Simulation summary

Compound; Symmetry; Method; Formation enthalpy [eV/atom]
triclinic AlCMoY; P-1; DFT-r2SCAN; -0.4